Calculated properties

compound, space group, system, theory, result
RbHgF3, Pnma, -, r2SCAN meta-GGA, calculated lowest direct bandgap 1.37 eV
Ti29O14N21, R-3, -, r2SCAN meta-GGA, shear modulus μ 119 GPa; tensile modulus 290 GPa
CaGe3, R-3m, -, r²SCAN+rVV10, cell volume per atom 23 Å3/atom
PdIn2I8, C2/m, (001) facet, r²SCAN+rVV10, surface energy 0.2 J m⁻²
Ba3AgCdS3F3, P-4m2, -, r2SCAN meta-GGA, calculated lowest direct bandgap 2.06 eV
Sn2SbTe, R3m, -, r²SCAN+rVV10, formation energy -0.1 eV/atom
Zr16Cd5Ga5N8, R3m, -, r2SCAN meta-GGA, formation energy -1.1 eV/atom
Ba4Sb6O19, Pn-3, -, r2SCAN meta-GGA, K_0 114 GPa
CsCuZrTe3, Cmcm, -, r2SCAN meta-GGA, formation energy -1.0 eV/atom
Sr2IrGa, Amm2, -, r2SCAN meta-GGA, density ρ 6.40 g cm⁻³; signed distance to the hull of all other phases (positive above) 54 meV atom⁻¹; cohesive energy 3.84 eV/atom; electronic DOS g(E_F) 0.39 per eV per atom
Sr2CrRuO8, I-4m2, -, r2SCAN meta-GGA, cell volume per atom 16 Å3/atom
NaSrInO3, C2/m, -, HSE06 hybrid DFT, calculated E_g 3.9 eV
CaNdAlO4, Pnma, (121) surface, the study of adsorption in HSE06+D4 (starting from r²SCAN's structures), adsorption energy of hydrogen from HSE06 with the D4 dispersion correction -0.26 eV
Sc3Rh2Au2, I4/mmm, (001) facet, r2SCAN meta-GGA, electron work function 4.7 eV
Na6HfSn2S9, C2/m, -, r²SCAN+rVV10, density ρ 3.76 g cm⁻³; signed distance to the hull of all other phases (positive above) 6 meV atom⁻¹; cohesive energy 3.94 eV/atom
LaHI2, P63/mmc, -, r²SCAN+rVV10, K_0 23 GPa